DFT results

With GW (G0W0 from PBE), we obtain for GaIn3O6 (#146) a calculated smallest direct gap of 2.700 eV.
With HSE06, we obtain for HfSnS2Se2 (#156) (-0.75% uniaxial strain along [11-20]) a calculated smallest direct gap of 2.131 eV.
With r2SCAN, we obtain for Na2PtO2 (#71) (+1% uniaxial strain along [001]) a calculated smallest direct gap of 2.307 eV.
With HSEsol, we obtain for Cd4SeS3 (#215) a calculated smallest direct gap of 1.839 eV.
With HSE06@PBE, we obtain for Be2ZnCdO4 (#6) (-0.5% uniaxial strain along [100]) a calculated smallest direct gap of 3.075 eV.
With HSEsol, we obtain for SnSi3O8 (C2/m) a calculated smallest direct gap of 4.903 eV.
Calculations on NaLuS2 (#166) with r2SCAN yield a calculated smallest direct gap of 3.667 eV.
With PBE, we obtain for a sheet of W2Mo2S7Se (+2% biaxial strain in its plane) a calculated smallest direct gap of 1.458 eV.